When IrO$_2$(100) [P4$_2$/mnm] on a CaMg$_2$N$_2$(0001) [P$\bar{3}$m1] substrate is calculated with r2SCAN+rVV10 (remark: this method failed a lab check: work of separation), the work of separation is 2.08 J/m².
When Pt(111) [Fm$\bar{3}$m] on a Na(111) [Im$\bar{3}$m] substrate, fit 4 is calculated with r2SCAN+rVV10, the work of separation is 2.19 J/m², the shortest distance across is 2.69 Å and the contact potential is 3.12 eV.